DFT results

Crystal & Symmetry & System & Theory & Remark & Minimum distance from P to its nearest neighbors [Å] & Longest P bond length in the first coordination shell [Å] \\
\hline
cristobalite-like boron phosphate & - & [100] axis strained by +1%, remaining dimensions unchanged & DFT-r2SCAN & doubtful & 1.527 & 1.528 \\
Ge2NPO & Cc & - & DFT-PBEsol & - & 2.274 & 2.305 \\
Al$_{6}$As$_{2}$PSb$_{3}$ & Cm, #8 & - & DFT-PBEsol & - & 2.386 & 2.453 \\